Computed values

one Nb atom filling a monovacancy 1.8 Å beneath the Rh(100) surface was studied in RPBE on rescaled rev-vdW-DF2 geometries (remark: the same calculation in rev-vdW-DF2 missed its lab check on pure metals), where its substitution energy of Nb for Rh relative to bulk Nb and bulk Rh equals -2.16 eV and its segregation energy E_seg with respect to the same type of site at a depth of 3.7 Å (negative if this site is favoured) equals -0.51 eV.
Within r2SCAN, Re substituted at the Ta position in non-crystalline Ru37Ta37N26 (site-averaged) (remark: not checked against measurements; a learned potential made the glass; only 2 sites gave a value) is found to have a formation energy of the substitutional atom, bulk Re and Ta references of 2.10 eV.
Within BEEF-vdW on rescaled rev-vdW-DF2 geometries, Sn in place of one Al atom 2.9 Å below the Al-terminated NiAl(100) surface (remark: the same calculation in rev-vdW-DF2 missed its lab check on pure metals; the clean slab may be magnetic) is found to have a formation energy of substitutional Sn on the Al site (relative to bulk solid α-Sn and Al) of 1.66 eV.
substitutional Rh at the Si site 0.6 Å below the Co/Si-terminated CoSi(100) surface was studied in BEEF-vdW on rescaled rev-vdW-DF2 geometries (remark: the same calculation in rev-vdW-DF2 missed its lab check on pure metals; the clean slab may be magnetic), where its substitution energy of Rh for Si relative to bulk Rh and bulk Si equals 1.59 eV.
Within r2SCAN, Re on Nb's site in amorphous NbN (mean over sites) (remark: not checked against measurements; a learned potential made the glass) is found to have a formation energy of the substitutional atom, bulk Re and Nb references of 2.61 eV.
Within RPBE on rescaled rev-vdW-DF2 geometries, one Ni atom filling a monovacancy 5.2 Å beneath the Mo(111) surface (remark: the same calculation in rev-vdW-DF2 missed its lab check on pure metals) is found to have a substitutional defect formation energy E_f (μ_Ni from ferromagnetic bulk Ni, μ_Mo from bulk Mo) of 0.99 eV.
Ir in place of one Si atom 4.6 Å below the Si/Ti-terminated C54-TiSi2(131) surface (axes a < b < c) was studied in BEEF-vdW on rescaled rev-vdW-DF2 geometries (remark: the same calculation in rev-vdW-DF2 missed its lab check on pure metals), where its substitution energy of Ir for Si relative to bulk Ir and bulk Si equals 1.03 eV.
Nb_Pd in the outermost atomic layer of Pd(100) was studied in RPBE on rescaled rev-vdW-DF2 geometries (remark: the same calculation in rev-vdW-DF2 missed its lab check on pure metals), where its substitution energy of Nb for Pd relative to bulk Nb and bulk Pd equals -1.70 eV and its segregation energy E_seg with respect to the same type of site at a depth of 3.9 Å (negative if this site is favoured) equals 1.03 eV.